DFT results

At the r2SCAN+rVV10 level, the (011) surface of C12H10 (P21/c) shows an E_surf of 0.2 J m⁻².
At the r2SCAN+U level, the (0 1 2) face of LaCuO3 (Ibca) shows an E_surf of 0.8 J m⁻².
At the r2SCAN+rVV10 level, the (100) surface of InGe2P (Cm) (remark: may be polar) shows an E_surf of 0.8 J m⁻².
At the r²SCAN level, the (1 0 0) face of Li5MgHf18N24 (Cm) shows an E_surf of 1.5 J m⁻².
According to r²SCAN, the (3 -1 0) face of CuBeSi3As5 (P1) (remark: may be polar) has an E_surf of 0.8 J m⁻².
At the r²SCAN level, the (1 0 2) face of BaSrF (P4/nmm) shows an E_surf of 0.3 J m⁻².
At the r2SCAN+rVV10 level, the (120) surface of Gd2CoIrB4 (Pmn21) shows an E_surf of 2.2 J m⁻².
At the r²SCAN level, the (0 1 0) face of Ta2Nb4PtAl (Pmmm) shows an E_surf of 2.4 J m⁻².
According to r²SCAN, the (1 2 0) face of PdPt7S8 (P-4) has an E_surf of 1.0 J m⁻².
According to r²SCAN, the (10-14) face of Sc3B4O (P6_3/mmc) has an E_surf of 2.4 J m⁻².
At the r²SCAN level, the (112) surface of Cu5HgSn2Te4Se4 (P2) shows an E_surf of 0.4 J m⁻².
According to r²SCAN, the (1 1 0) face of ordered Hg0.5Zn0.5SiP2 (I-4) has an E_surf of 0.8 J m⁻².
According to r²SCAN, the (0 0 1) face of ordered Hg0.5Cd0.5P2 (Pc) has an E_surf of 0.4 J m⁻².
According to r²SCAN, the (2 1 3) face of ZnGeTe2 (I-42d) (remark: perhaps lowered by a distortion) has an E_surf of 0.2 J m⁻².
At the r2SCAN+rVV10 level, the (0 3 1) face of Zn5In18AlO5N19 (Pm) shows an E_surf of 1.6 J m⁻².
According to r²SCAN, the (1 0 1) face of ZrMo2N4 (Cc) (remark: may be polar) has an E_surf of 2.5 J m⁻².